Calculated properties

With PBEsol, we obtain for a thin (001)-oriented layer of Zr₄NbC₄ (thickness t ≈ 9 Å (ordered-cell indices), Si substitution at the outermost C sites) a workfunction of 4.5 eV.
With PBEsol, we obtain for a thin (010)-oriented layer of Cr₂B (t ≈ 7 Å, outermost Cr atoms replaced with Mo) a workfunction of 3.8 eV.
With optB86b-vdW, we obtain for a (100) slab of CaNiRuGe₂ [I4̄m2] (6.0 Å thick film) a workfunction of 4.3 eV.
Calculations on a (110) slab of Hf₂CrRh [P4/mmm] (9.0 Å thick film) with HSE06 yield a workfunction of 4.0 eV.
With r2SCAN, we obtain for a (001) slab of CaIrInGa₂Al [Pmma] (21.3 Å thick film) a workfunction of 3.2 eV.
Calculations on the (100) surface of Hf4AlP [I422] (6.5 Å film) with LDA yield a workfunction of 3.0 eV.
With HSE06, we obtain for a (100) slab of TaGa₂Al [I4/mmm] (15.2 Å thick film) a workfunction of 4.3 eV.
Calculations on a (010) slab of Ca₃Mg₂Ga₄ [C2/m] (9.0 Å thick film) with LDA yield a workfunction of 3.1 eV.
With PBEsol, we obtain for a 2D slab of In₈S₁₁Br (remark: doubtful) a workfunction of 4.3 eV.
With v2-sregTM, we obtain for a (010) slab of PtPd₅GeSi₂ [Amm2] (22.3 Å thick film) a workfunction of 4.7 eV.
Calculations on a (112̄0) slab of HfPo [P6₃/mmc] (9.3 Å thick film) with MS-PBEl yield a workfunction of 3.6 eV.
With r2SCAN, we obtain for a (101̄0) slab of CoMoAs₂ [P6₃/mmc] (5.9 Å thick film) a workfunction of 4.7 eV.
With HSE06, we obtain for a (110) slab of Pd₂In [C2/m] (14.7 Å thick film) a workfunction of 4.3 eV.
With r2SCAN+SOC, we obtain for the (10-10) surface of ScIrGa [P-62m] (18.2 Å film) a workfunction of 3.5 eV.
Calculations on a (110) slab of Ta₃In [P4/mmm] (12.1 Å thick film) with PBEsol yield a workfunction of 4.8 eV.
With r2SCAN, we obtain for a (101) slab of V₅MnRu₄ [P4/mmm] (11.5 Å thick film) a workfunction of 4.0 eV.